Computed values

## SnPbTe₂ (space group #25)
CHGNet 0.3.0 (machine-learned potential) results
wavenumber of the lowest-lying optical phonon at the Brillouin zone centre (negative if imaginary): 20.68 cm^-1